Simulation summary

crystal  symmetry  functional  calculated smallest direct gap [eV]
GeH2ClI  Pna21, No. 33  r²SCAN0  5.662